r²SCAN gives Ge incorporated on the As sublattice in ordered In0.5Al0.5P0.75As0.25 (Fmm2) (1 in 4) a length of lattice vector a of 8.028 Å, a length of lattice vector b of 8.132 Å, a c of 11.58 Å, an average distance from the dopant site to its 4 nearest neighbors of 2.530 Å and a per-atom volume change ΔV/V_0 of 0.250 %.
MACE-MPA-0 (machine-learned potential) gives MnPtSe2S2 (P2/m) (remark: not the ground state; doubtful: it includes the strain energy of another functional's geometry) a ΔH_f of -0.41 eV per atom.
r2SCAN+rVV10 predicts that the (100) surface of Mg2AgAlS4 (I-42m) (5.7 Å film) has a valence band maximum below the vacuum level of 6.35 eV.
HSE predicts that Y2MnSe4 (Fd-3m) has a net magnetization of 0.71 μ_B/atom.
HSE gives Cl incorporated on the Se sublattice in Rh2AgSe4 (I41/amd) (1 in 16) a substitution energy of -0.48 eV.
r2SCAN+SOC predicts that AgIn (P6/mmm) has an electronic density of states near the Fermi level (within about 0.2 eV) of 0.354 states/eV per atom.
GGA-PBEsol predicts that the RhPt2Zn (100) surface (I4/mmm) (5.8 Å film) has a net magnetization of 0.00 μ_B/atom.
MACE-MPA-0+D3(BJ) (machine-learned potential) predicts that a neutral Ge vacancy in GeSeTe (C2) (36-atom cell, from the pure elements) has a defect formation energy of 1.17 eV.